amorphous InGaZnO₄ generated with a cooling rate of 270 K/ps, nearest metal to an H on metal at an O vacancy holding one H (charge +1) by r²SCAN ΔSCF (remark: not checked against measurements; a learned potential made the glass; some sites include a lasting rearrangement of the glass) => 1σ spread of the Ga 2p core-level binding-energy shift over 14 sites where that atom is Ga 0.39 eV, 1σ spread of the Zn 2p core-level binding-energy shift over 8 sites where that atom is Zn 0.37 eV